Simulation summary

compound	functional	remark	log10 of the forward rate constant in s⁻¹ (200 °C, per site at unit coverages)	log10 of the forward rate constant in s⁻¹ (300 °C, per site at unit coverages)	log10 of the forward rate constant in s⁻¹ (400 °C, per site at unit coverages)	log10 of the backward rate constant in s⁻¹ (300 °C, per site at unit coverages)
the reaction MoCl2* + H* → MoCl* + HCl* on Si-terminated Mo3Si(110)	harmonic transition-state theory on r2SCAN+rVV10//rev-vdW-DF2	the same calculation in rev-vdW-DF2 missed its lab check on barriers	2.2	4.3	5.8	12.3